First-principles data

[LDA] ordered Be2Si0.5Ge0.5 [#166]: energy of formation = 0.2 eV per atom